BaMgF4 (Cmc21) / PBEsol, Reuss's bound, as under hydrostatic pressure / bulk elastic modulus 57 GPa; vs observed: bulk modulus = 60.65 GPa (orthorhombic, 293 K, adiabatic, Hill average of measured single-crystal constants, ultrasonic pulse)
V6O13 (C2/m) / B3LYP, Reuss's bound, as under hydrostatic pressure / bulk elastic modulus 148 GPa